Compound	Case	Functional	Remark	Binding energy (positive if bound) relative to 2 separate atoms of interstitial F 3.1 Å into the amorphous SiO2 (Fermi level at the VBM of 4H-SiC) [eV]	Binding energy (positive if bound) relative to 2 separate atoms of interstitial F 3.1 Å into the amorphous SiO2 (Fermi level at mid-gap of 4H-SiC) [eV]	Binding energy (positive if bound) relative to 2 separate atoms of interstitial F 3.1 Å into the amorphous SiO2 (Fermi level at the CBM of 4H-SiC) [eV]
O vacancy with added 2 F near the interface of SiO2 on the polar faces of 4H-SiC (model 3)	0.8 Å into the amorphous SiO2 from interface 1, the Si face (0001) of 4H-SiC against SiO2	hybrid DFT (HSE06)	one site in one model; not checked against measurements	7.08	3.95	0.81